SrGaBi2 (P4/mmm, no. 123) by r²SCAN+SOC → density of states within about 0.2 eV of the Fermi level 0.352 states/eV per atom, mean Fermi velocity 7.556 10⁵ m/s
ZrRuSi (P-62m, no. 189) by r2SCAN meta-GGA → density of states within about 0.2 eV of the Fermi level 0.414 states/eV per atom
B5PN2Sb2 (Imm2, no. 44) by r2SCAN meta-GGA → density of states within about 0.2 eV of the Fermi level 0.068 states/eV per atom
Ba2HfTaO6 (P4/mmm, no. 123), biaxial ε∥ = -1%, (110) plane by BLYP → density of states within about 0.2 eV of the Fermi level 0.233 states/eV per atom
SrAg2Ga3 (P6/mmm) by TPSS → density of states within about 0.2 eV of the Fermi level 0.289 states/eV per atom
TiZr2C2 (Immm, no. 71), same cell size and shape as HfZr2C2 by r2SCAN meta-GGA → density of states within about 0.2 eV of the Fermi level 0.529 states/eV per atom, shear modulus (Hill average) 91.48 GPa, Young's modulus (Hill average) 221.3 GPa, Poisson's ratio (Hill average) 0.210, longitudinal speed of sound in a polycrystal 6.747 km/s, transverse speed of sound in a polycrystal 4.089 km/s
Hf2VAl (P4/mmm), on the lattice of Hf2VIn by DFT (PBEsol) → density of states within about 0.2 eV of the Fermi level 1.152 states/eV per atom, mean Fermi velocity 2.728 10⁵ m/s, spin polarisation near the Fermi level -13.75 %, largest spin moment on one atom 0.242 μB
TaNb2Cr2N5 (Imm2, no. 44) by optB88-vdW → density of states within about 0.2 eV of the Fermi level 0.473 states/eV per atom, spin polarisation near the Fermi level 7.71 %, largest spin moment on one atom 2.368 μB
niobium monotelluride (P63/mmc, no. 194), biaxial ε∥ = -1%, (11-20) plane by DFT (PBEsol) → density of states within about 0.2 eV of the Fermi level 0.469 states/eV per atom, mean Fermi velocity 4.124 10⁵ m/s, energy relative to the unstrained cell 3.135 meV/atom, mean in-plane stress, positive in tension -2.063 GPa
Ti6PdPt (Pm-3, no. 200) by HSE06 hybrid DFT → density of states within about 0.2 eV of the Fermi level 0.644 states/eV per atom
beta-ditantalum nitride, -2.4% [1-100] uniaxial strain by HSE12 → density of states within about 0.2 eV of the Fermi level 0.247 states/eV per atom, uniaxial stress, positive in tension -9.859 GPa
Sc4PdPt2Ga (R-3m, no. 166), +1.5% [0001] uniaxial strain by DFT (PBEsol) → density of states within about 0.2 eV of the Fermi level 0.612 states/eV per atom, energy relative to the unstrained cell 1.772 meV/atom, uniaxial stress, positive in tension 2.164 GPa